Simulation summary

We ran r²SCAN+rVV10 on Fe3Zn3As4 [Pmc21] and found that its largest atom-resolved magnetic moment is 2.92 μB, its magnetisation μ0M is 0.00 T and its absolute spin polarisation at the Fermi level is 0.00 %.

We ran r2SCAN on K2Li2Te6Ti3 [R-3m] (remark: the magnetic order is undecided) and found that its largest atom-resolved magnetic moment is 1.30 μB, its magnetisation μ0M is 0.13 T, its absolute spin polarisation at the Fermi level is 100 % and its E(lowest non-FM order) − E(FM) is 0.0 meV per magnetic atom.